Q: What does RPBE//r²SCAN+rVV10 give for the reaction O-SiMeCl2* + NH3 → O-SiMeCl(NH2)* + HCl (co-reactant's ligand exchange; following O-H* + SiMeCl3 → O-SiMeCl2* + HCl; the grafted Si is bonded to one O of the surface) on low-cristobalite SiO₂(101) carrying 4.9 single (Q³) SiOH groups per 100 Å² (1.63 nm² cell) (remark: r2SCAN+rVV10 missed its lab check on barriers)?
A: The activation barrier (from the adsorbed state) is 1.01 eV, the transition-state energy (relative to the separated reactants) is 0.62 eV, the reverse barrier (from an intermediate) is 0.63 eV and the overall barrier (largest rise from any state to a later one, desorption included) is 1.01 eV.

Q: What does HSE06-D3(BJ)//r²SCAN+rVV10 with a ωB97M-V cluster correction give for the etch step (*Ge)(*GeH)GeF2 + HCl(g) → (*GeH)GeClF2 + *GeH (HCl breaking the Ge-Ge back bond; once the site has reacted with 1 HF) on Ge(110), with one H on each top Ge atom (1.36 nm² cell) (remark: r2SCAN+rVV10 missed its lab check on barriers)?
A: The activation barrier (from the adsorbed state) is 2.11 eV, the transition-state energy (relative to the separated reactants) is 1.90 eV and the reverse barrier is 2.60 eV.

Q: What does r²SCAN+rVV10 give for the reaction C2H2(g) → C2H2* (addition to dangling bonds; one C atom bonds to each site) at two top atoms that face each other across a trough (bare Si and bare Si) on otherwise H-covered Si(110) (1.25 nm² cell) (remark: this method missed its lab check on barriers)?
A: The activation barrier (from the adsorbed state) is 0.06 eV, the transition-state energy (relative to the separated reactants) is -0.09 eV, the reverse barrier is 2.91 eV and the overall barrier (largest rise from any state to a later one) is 0.06 eV.

Q: What does ωB97M-V//r²SCAN+rVV10 give for the ligand transfer F* + In(CH3)3 → CH3* + InF(CH3)2, which hands CH3 to a top Si atom (originally bonded to 3 N and 1 F) on β-Si₃N₄(0001) facet functionalized with F at 6.0/nm² and NH at 6.0/nm² (1.50 nm² cell) (remark: r2SCAN+rVV10 missed its lab check on barriers; a higher saddle may lie on the way)?
A: The activation barrier (from the adsorbed state) is 1.83 eV, the transition-state energy (relative to the separated reactants) is 1.23 eV, the reverse barrier (from the adsorbed products) is 1.59 eV and the overall barrier (largest rise from any state to a later one, desorption included) is 1.83 eV.